Computed values

crystal	space group	case	method	result
BiSbSe2S	No. 156	-	r2SCAN	ion-clamped dielectric constant 14.78
Ag2Th5As2O8	No. 139	temperature: 300	Boltzmann equation in PET-MAD, on a structure that the potential relaxed and DFT didn't	isotropic average of the lattice thermal conductivity κl at 300 K from MLP-based BTE calculations 3.96 W/(m K); mean lattice contribution to the thermal conductivity at 300 K with all elements monoisotopic (Boltzmann equation, machine-learnt potential) 3.96 W/(m K); MLIP-BTE average phonon linewidth normalized by frequency at 300 K 2.5 %; fractional contribution of the wave-like channel to κph at T = 300 K from the BTE using a machine-learning potential (MLP) 9 %; τ_4ph⁻¹/τ_tot⁻¹ for heat-carrying phonons at T = 300 K (machine-learned potential, Boltzmann equation) 7 %; Λ50 at 300 K (phonon BTE, MLIP) 6.6 nm
Pd2InSb	No. 225	-	r2SCAN	mean atomic volume 18 Å3/atom
Sc2BeZn3	No. 166	-	PBEsol with the coupling to phonons	electronic heat capacity coefficient γel 18.06 mJ/(mol K²)
CaCu4Sn2	No. 140	-	r2SCAN	calculated density 7.08 g cm⁻³; energy relative to the most stable decomposition products 24 meV/atom; cohesive energy of the solid 3.67 eV atom⁻¹; density of states at the Fermi energy 0.28 per eV per atom
famatinite Cu3SbS4	-	-	r2SCAN	net magnetization 0.0 μ_B/atom
RbC2O2	C2/m	-	r2SCAN	mean atomic volume 16 Å3/atom
Ba2HgMoO6	Fm-3m	-	r2SCAN	electron band mass 2.61 m_0
CaMg2Cu2	No. 139	-	BEEF-vdW	mean atomic volume 22 Å3/atom
LiMg2AlS4	No. 156	-	r2SCAN	net magnetization 0.0 μ_B/atom
CsNbMoO6	No. 9	NSP calculation	r2SCAN	calculated band gap 3.1 eV
Li2CaGeO4 (lithium calcium germanate)	No. 121	-	r²SCAN, for one domain at 0 K	magnitude of d33 along [001] 0.0 pC/N
ordered SnSe0.5S0.5	No. 31	-	vdW-DF3-opt2	calculated density 5.61 g cm⁻³; energy relative to the most stable decomposition products 6 meV/atom
HfGeTe4	Pmn21	gap: own, wavelength: 589, thickness: 500	r²SCAN with independent particles and r²SCAN's gap	spread in the absorption edge across light polarizations 0.30 eV; optical absorption coefficient α at 589 nm 25.09 per μm; theoretical maximum solar cell efficiency for a film 500 nm thick 24.4 %; electronic contribution to the relative permittivity at the independent-particle level 11.96
ZrTc2	No. 194	-	r2SCAN	mean absorption cross section per unit volume of a small sphere in water at wavelengths from 700 to 1350 nm 2.7 μm² per μm³; mean absorption cross section per unit volume of a small sphere in water at wavelengths from 400 to 700 nm 9.5 μm² per μm³
GaAlI2Cl2	No. 63	-	r²SCAN+D4	net magnetization 0.0 μ_B/atom
KCdGeF7	No. 5	gap: G0W0	the Bethe-Salpeter equation (on r²SCAN's bands)	BSE binding energy of the lowest singlet exciton 1.767 eV; E(first bright exciton) − E(S1) 0.000 meV; offset above S1 of the lowest singlet exciton that is not optically dark 0.000 meV; total oscillator strength per unit volume of the lowest-energy bright exciton 0.26 per nm³; oscillator strength of the first bright exciton along its strongest polarization direction 0.8 per nm³; ΔEST 227.4 meV
Ra2SrI6	No. 164	-	r²SCAN+rVV10	formation energy -2.0 eV atom⁻¹
Ge2TeCl2	No. 164	-	r²SCAN+rVV10	mean atomic volume 26 Å3/atom
YScSb2	No. 123	-	r2SCAN	ρph(300 K) along the best-conducting direction (r2SCAN) 22.28 μΩ-cm; maximum-to-minimum directional resistivity ratio from the r²SCAN functional 1.22; r2SCAN electron-phonon resistivity at 77 K in the Ziman approximation 3.86 μΩ-cm; temperature coefficient of the phonon-limited resistivity at 300 K in r2SCAN 0.36 % per K; Drude relaxation time at 300 K (r2SCAN) 41.4 fs; ħω_p (r²SCAN) 2.16 eV
CsNbPt	No. 129	-	r2SCAN	width of the photon-energy range with indefinite permittivity 0.54 eV; chroma √(a*² + b*²) 5; CIE 1976 lightness (L*) 68; CIELAB a* -5; b* (yellowness/blueness) 1; smallest eigenvalue of the plasma frequency tensor 0.53 eV
ordered ZrGa0.5Al2.5	No. 71	-	r2SCAN	net magnetization 0.0 μ_B/atom
K2PtAs2S6	No. 147	-	HSE06	calculated min. direct gap 2.11 eV
NaMn2AuP2	No. 107	-	r2SCAN	electron band mass 0.95 m_0
NaGaO2 (sodium gallate)	No. 122	-	evGW0	calculated band gap 6.0 eV
SrHgF4	No. 15	-	HSE06	calculated min. direct gap 4.40 eV
TiWC2	R-3m	-	r2SCAN	net magnetization 0.0 μ_B/atom
Na2Ta2O5F2	No. 8	-	at 0 K, r²SCAN	maximum clamped Pockels coefficient r^S 16.69 pm/V; clamped Pockels figure of merit n³r maximised over direction 130.6 pm/V; max. n³r^S/ε (ε parallel to the field) 2.70 pm/V
ScNb2B6	No. 191	-	PBEsol	formation energy -0.9 eV atom⁻¹
Hg2BrCl	Pnma	-	r2SCAN	net magnetization 0.0 μ_B/atom
Cs2MgH4	C2/m	-	r2SCAN	calculated density 2.94 g cm⁻³; energy relative to the most stable decomposition products 26 meV/atom; cohesive energy of the solid 2.08 eV atom⁻¹
SrTi2SnO6	No. 160	-	r2SCAN	mean atomic volume 12 Å3/atom